Computed values

[PBEsol on HSE06 geometries] anatase TiO2, chromium substituting for titanium, charge -1, spin 3/2, about D2d symmetry, nucleus: Cr with 6 O at 1.97 to 1.98 Å, part of the defect and with the most spin (remark: transition-metal guests' couplings missed their lab check; the orbital term is left out, and may be large): isotropic ⁵³Cr hyperfine coupling a = 27.4 MHz, axial ⁵³Cr hyperfine coupling b (A∥ = a + 2b) = -0.70 MHz
[PBEsol on HSE06 geometries] zinc-blende GaAs [F-43m], Cr on Ga's site, charge 0, spin 3/2, about C3v symmetry, nucleus: Cr with 4 As at 2.46 to 2.47 Å, part of the defect and with the most spin (remark: transition-metal guests' couplings missed their lab check; the orbital term is left out, and may be large): isotropic ⁵³Cr hyperfine coupling a = 12.2 MHz, axial ⁵³Cr hyperfine coupling b (A∥ = a + 2b) = -3.49 MHz
[DD-PBE0 on HSE06 geometries] wurtzite AlN [P63mc], Cr on Al's site, charge 0, spin 3/2, about Cs symmetry, nucleus: Cr with 4 N at 1.95 to 1.98 Å, part of the defect and with the most spin (remark: transition-metal guests' couplings missed their lab check; the orbital term is left out, and may be large): isotropic ⁵³Cr hyperfine coupling a = 22.1 MHz, axial ⁵³Cr hyperfine coupling b (A∥ = a + 2b) = 4.48 MHz